DFT results

C [Fd-3m], nitrogen–nitrogen complex (NC–NC), trigonal D_3d center with net charge 0 by RPBE at r²SCAN's lattice -> average N–C distance over 3 neighbors for the second of the defect's two N atoms 1.447 angstrom, mean separation of one of the defect's two nitrogen atoms from 3 neighbouring carbon atoms 1.446 angstrom